Computed values

WC (P-6m2, #187), Ir impurity, rich limits set by the pure elements or spontaneous vacancies, ignoring other compounds
functional: RPBE on r2SCAN geometries
remark: the same calculation in r2SCAN missed its lab check; this route is in doubt
equilibrium activation energy for diffusion by the C vacancy mechanism, relative to its most stable site (W-rich limit): 9.96 eV
C-rich equilibrium activation enthalpy of diffusion via V_C, with its most stable site as the zero of energy: 11.18 eV

HfC (Fm-3m, #225), Os impurity, rich limits set by the pure elements or spontaneous vacancies, ignoring other compounds
functional: PBEsol on r2SCAN geometries
remark: the same calculation in r2SCAN missed its lab check
equilibrium activation energy for diffusion by the C vacancy mechanism, relative to its most stable site (Hf-rich limit): 5.24 eV
C-rich equilibrium activation enthalpy of diffusion via V_C, with its most stable site as the zero of energy: 8.89 eV

TiC (Fm-3m, #225), Rh impurity, rich limits set by the pure elements or spontaneous vacancies, ignoring other compounds
functional: DFT (r2SCAN)
remark: this method missed its lab check
equilibrium activation energy for diffusion by the C vacancy mechanism, relative to its most stable site (Ti-rich limit): 3.87 eV
C-rich equilibrium activation enthalpy of diffusion via V_C, with its most stable site as the zero of energy: 6.27 eV

ZrC (Fm-3m, #225), Sn impurity, rich limits set by the pure elements or spontaneous vacancies, ignoring other compounds
functional: optB86b-vdW on r2SCAN geometries
remark: the same calculation in r2SCAN missed its lab check
equilibrium activation energy for diffusion by the C vacancy mechanism, relative to its most stable site (Zr-rich limit): 2.99 eV
C-rich equilibrium activation enthalpy of diffusion via V_C, with its most stable site as the zero of energy: 5.91 eV